{"formula": "Mo4SeTe7", "sg": "P3m1", "case": "I substituting for Te (site 3 of 7), 1 in 21", "xc": "LDA", "remark": "doubtful: the moment doesn't fit the electron count, so bands are partly filled on this k-mesh", "total spin moment m_s of the cell [Bohr magnetons]": 0.520, "maximum site-projected spin moment [Bohr magnetons]": 0.127}